According to HSE06, TaIrBe2 (F-43m) has a net magnetization of 0.0 μ_B/atom.